Ba4ZnAl (P4/mmm) / PBEsol / N(E) within ~0.4 eV of EF 0.946 states/eV per atom
Nb₂W₂S₇Se (P3m1) / GFN1-xTB (tight binding) (remark: doubtful: it relaxed to a cell whose proportions differ from the given one's by over 8%) / N(E) within ~0.4 eV of EF 0.558 states/eV per atom
CaHfAg2Sb4 (P4mm) / PBEsol / N(E) within ~0.4 eV of EF 0.381 states/eV per atom
Heusler Co₂MnGa, Cr_{Mn} defect, 1 in every 8 substituted / r²SCAN / N(E) within ~0.4 eV of EF 0.805 states/eV per atom / degree of spin polarisation around EF 12.93 % / cell spin magnetic moment 34.06 μB / maximum site-projected spin moment 3.072 μB
Ca₂Pt₃CuGa₄ (P-4m2), Sc_{Ca} defect, 1 in every 8 substituted / GAM / N(E) within ~0.4 eV of EF 0.505 states/eV per atom
V₂Te₃ (R-3c), v_{V} (q = 0) defect, calculated in a cell of 30 atoms / r²SCAN / N(E) within ~0.4 eV of EF 0.792 states/eV per atom / degree of spin polarisation around EF 1.10 % / cell spin magnetic moment 1.948 μB / maximum site-projected spin moment 2.228 μB
Mg₁₂In₃Bi (P4/mmm), V_{Mg} (q = 0) defect (site 1 of 5), calculated in a cell of 32 atoms / r²SCAN / N(E) within ~0.4 eV of EF 0.385 states/eV per atom
PdCuSn₄ (Fmmm), Bᵢ (q = 0) defect, calculated in a cell of 24 atoms / r²SCAN / N(E) within ~0.4 eV of EF 0.390 states/eV per atom
AuCu3Sn2Bi2 (P3m1), neutral Bi vacancy (next to 3 Au and 3 Cu), 32-atom cell / HSE06 / N(E) within ~0.4 eV of EF 0.354 states/eV per atom
ScPd₂AgGa₂ (P-3m1), Pd_{Ga} (q = 0) defect, calculated in a cell of 36 atoms / HSE06 / N(E) within ~0.4 eV of EF 0.331 states/eV per atom
Sc₅Si₂Sb (Fmmm) / HSE03 / N(E) within ~0.4 eV of EF 0.927 states/eV per atom
Ru2RhPt (P4mm), neutral Pt-on-Rh antisite, 32-atom cell / r²SCAN / N(E) within ~0.4 eV of EF 1.024 states/eV per atom